First-principles data

At the r²SCAN+rVV10 level, Sb4S3 in R-3m shows an energy of formation of -0.2 eV per atom.

At the DFT (r2SCAN) level, HfTa2W4 in R-3m shows an energy of formation of -0.1 eV per atom.

According to r²SCAN+rVV10, BaGe(BO3)2 in R-3c has an energy of formation of -2.6 eV per atom.

According to r²SCAN+U, monoclinic FeScTaO5 in P21 has an energy of formation of -3.0 eV per atom.

According to DFT (r2SCAN), NiPd2Ag in P4/mmm has an energy of formation of 0.1 eV per atom.

According to DFT (r2SCAN), triclinic MgWO3 in P-1 has an energy of formation of -2.4 eV per atom.

According to r²SCAN+rVV10, Zn3Sn3P4 in P-1 has an energy of formation of -0.2 eV per atom.

As measured, Na2MnO4 (phase not stated) has a formation enthalpy of -274 kcal/mol. At the r²SCAN+U level, orthorhombic Na2MnO4 in Cmcm shows an energy of formation of -1.6 eV per atom.